DFT results

strontium vanadium oxide (Sr4V4O11) [C2, no. 5]; r2SCAN; B_0 103 GPa
antiperovskite PbLa3C; r²SCAN+rVV10; B_0 66 GPa
W-Ru-Be compound WRu2Be [Fm-3m, no. 225]; r2SCAN; B_0 291 GPa
Zn15RhO16 [Cm]; r2SCAN; B_0 148 GPa